Simulation summary

PET-OMat-S (machine-learned potential) predicts that Cu₅Si [No. 155] has a mean atomic volume of 11.8 Å^3/atom.
r2SCAN gives HfN₂Ni [No. 141] (remark: not the ground state; doubtful) a mean atomic volume of 10.3 Å^3/atom.
LDA gives Mg3Zn2S4Te [P1] a mean atomic volume of 22.5 Å^3/atom.
optB86b-vdW gives PtAl5 [C2/m] a mean atomic volume of 15.6 Å^3/atom.
PET-MAD-S 1.6 (machine-learned potential) gives ordered In₀.₅Al₀.₅P₀.₇₅As₀.₂₅ [No. 115] (-1.5% uniaxial deformation along [110]) a mean atomic volume of 23.5 Å^3/atom.
r2SCAN predicts that As₄Ba₂Mg₂Sr [No. 12] has a mean atomic volume of 28.6 Å^3/atom.
BEEF-vdW gives AlAsC₂Nb₄ [No. 187] a mean atomic volume of 14.6 Å^3/atom.
SCAN gives AuLiO₂Te₂Y₂ [No. 115] (+2.4% uniaxial deformation along [100]) a mean atomic volume of 19.7 Å^3/atom.
HSE06 gives PtNiSi2 [Pmc21] a mean atomic volume of 13.3 Å^3/atom.
PBEsol gives PbF3 [Fm-3m] a mean atomic volume of 22.6 Å^3/atom.
r2SCAN gives La2FeZnO6 [R-3] (remark: doubtful) a mean atomic volume of 11.9 Å^3/atom.
LDA predicts that ordered Mg₀.₅Cd₀.₅O [No. 160] (at 2 GPa) has a mean atomic volume of 13.2 Å^3/atom.